| Formula | Functional | Remark | Result |
|---|---|---|---|
| MgAl2S4/MoSe2 bilayer | r2SCAN+rVV10 with HSE06 band edges | this method failed a lab check: barrier for holes | valence band offset of MoSe2 with respect to MgAl2S4 0.333 eV |
| MoS2/ZrNBr bilayer | r2SCAN+rVV10 with HSE06 band edges | this method failed a lab check: barrier for holes | valence band offset of ZrNBr with respect to MoS2 -0.764 eV |